Computed values

When SrBaTi2O6 (space group No. 225) is calculated with SevenNet-l3i5 (machine-learned potential), the formation enthalpy is -3.11 eV/atom. When RbZn4As3 (space group P4/mmm) is calculated with r²SCAN, the formation enthalpy is -0.40 eV/atom. We ran PBE+U on EuInO2Cl (space group No. 63) and found that its formation enthalpy is -2.33 eV/atom. We ran LDA on BaSrNb2O6 (space group No. 123) and found that its formation enthalpy is -3.26 eV/atom. When Mo2SSe3 (space group No. 187) is calculated with LDA (remark: doubtful: it includes the strain energy of another functional's geometry), the formation enthalpy is -0.81 eV/atom. When PbSi (space group F-43m) is calculated with r²SCAN (remark: doubtful: it includes the strain energy of another functional's geometry), the formation enthalpy is 0.42 eV/atom. We ran GGA-PBE on CuZn5O6 (space group No. 8) and found that its formation enthalpy is -1.24 eV/atom. When ZrSi2N4 (space group No. 11) is calculated with GGA-PBEsol, the formation enthalpy is -1.19 eV/atom. We ran GGA-PBE on Cs6CdZnBr10 (space group No. 121) and found that its formation enthalpy is -1.62 eV/atom. We ran LDA on Al6NP2As3 (space group No. 156) and found that its formation enthalpy is -0.55 eV/atom. When wurtzite beryllium sulphide is calculated with SCAN (remark: doubtful: it includes the strain energy of another functional's geometry), the formation enthalpy is -1.27 eV/atom. When BeS (F-43m) is measured, the formation enthalpy is -55.8 kcal/mol (298 K). We ran vdW-DF-cx on NaLaZr2O6 (space group No. 38) and found that its formation enthalpy is -3.48 eV/atom. We ran PBE+U on MgEuAg (space group Pnma) and found that its formation enthalpy is -0.28 eV/atom. When In2GaAl3P3As3 (space group No. 8) is calculated with r²SCAN, the formation enthalpy is -0.54 eV/atom. When Cs4SnS4 (space group P-43m) is calculated with PET-MAD-S 1.6 (machine-learned potential), the formation enthalpy is -1.21 eV/atom. We ran LAK on Sn5C3 (space group Pmm2) (remark: doubtful: it includes the strain energy of another functional's geometry) and found that its formation enthalpy is 0.87 eV/atom. When NaGaSeTe (space group No. 99) is calculated with MACE-MPA-0 (machine-learned potential), the formation enthalpy is -0.33 eV/atom. We ran RPBE on Ga4Al4N3As5 (space group No. 6) (remark: doubtful: it includes the strain energy of another functional's geometry) and found that its formation enthalpy is -0.29 eV/atom. We ran MACE-MPA-0 (machine-learned potential) on Pb6SnSe7 (space group No. 139) and found that its formation enthalpy is -0.55 eV/atom. When Al4TeSeS2 (space group No. 42) is calculated with GGA-PBE (remark: doubtful: it includes the strain energy of another functional's geometry), the formation enthalpy is -0.43 eV/atom. When LaTiFe4Si4 (space group No. 12) is calculated with GGA-PBE, the formation enthalpy is -0.48 eV/atom. When Hg5S3Te2 (space group I4/mmm) is calculated with RPBE (remark: doubtful: it includes the strain energy of another functional's geometry), the formation enthalpy is 0.02 eV/atom. We ran GGA-PBEsol on CsTlOs4O12 (space group No. 119) and found that its formation enthalpy is -1.18 eV/atom. We ran PW91 on CoPt2Si6 (space group No. 139) (remark: doubtful: it includes the strain energy of another functional's geometry) and found that its formation enthalpy is -0.39 eV/atom.